First-principles data

## Ga2AlB2P5 [R3m, no. 160]
GGA-PBEsol results
theoretical band gap E_g: 0.50 eV

## TeAsBr [P3m1, no. 156]
rev-vdW-DF2 results
E_form: -0.37 eV/atom

## CaAuSb [P63mc], +2.4% uniaxial strain along [1-100], other dimensions held
PET-OMat-S (machine-learned potential) results
remark: without LO-TO splitting
top zone-centre optical mode: 185 cm-1

## ordered SrSe0.5Te0.5 [P4/mmm, no. 123]
HSE06 results
theoretical band gap E_g: 2.70 eV

## K2ZrRuO6 [Fm-3m, no. 225]
LDA results
DOS within ~0.2 eV of E_F: 0.487 states/eV per atom

## HgGaBr4 [P-1], at 6 GPa
r2SCAN+D3(BJ) results
longest Hg–neighbour distance in the first coordination sphere: 2.620 Å
ΔV/V_0: -19.66 %

## SrCa2Se3 [P-3m1, no. 164]
GGA-PBEsol results
m_e*: 0.37 m₀

## Ti2HfN3 [Immm, no. 71]
HSE06 results
lowest optical-branch frequency at the BZ center (negative for an imaginary mode): 157.4 cm-1

## SrHgIn2Ge [I4mm, no. 107], -1.6% biaxial strain in the (110) plane
GGA-PBEsol results
length of lattice vector a: 4.723 Å
lattice parameter c: 11.49 Å
crystallographic density D_x: 7.655 g/cm^3
nearest-neighbor distance averaged over all atoms: 2.862 Å
shortest In nearest-neighbour distance: 2.824 Å
longest In–neighbour distance in the first coordination sphere: 2.866 Å

## CaMgTl2I6 [Pm, no. 6]
r2SCAN+rVV10 results
crystallographic density D_x: 5.276 g/cm^3
nearest-neighbor distance averaged over all atoms: 3.056 Å
length of lattice vector a: 9.047 Å
b: 4.453 Å
lattice parameter c: 9.717 Å
lattice parameter β (conventional cell): 96.99 deg

## V2WB6 [R-3m, no. 166]
HSE06 results
lowest optical-branch frequency at the BZ center (negative for an imaginary mode): 210.0 cm-1

## CsBaAs [P4/nmm, no. 129]
GGA-PBEsol results
elastic constant C33: 30.89 GPa
elastic constant C44: 4.63 GPa
Poisson's ratio from the Hill-averaged bulk and shear moduli: 0.324
polycrystalline longitudinal sound velocity: 2.534 km s⁻¹
S-wave velocity of the polycrystalline material: 1.292 km s⁻¹
Debye temperature from elastic wave velocities: 121.9 K